Calculated properties

| formula | space group | functional | Y 4d projected DOS at the Fermi level (states/eV per Y atom) | Pt 5d projected DOS at the Fermi level (states/eV per Pt atom) | Au 5d projected DOS at the Fermi level (states/eV per Au atom) |
|---|---|---|---|---|---|
| Y₃Mg₃PtAu₂ | P6̄2m | DFT (r2SCAN) | 1.42 | 0.19 | 0.070 |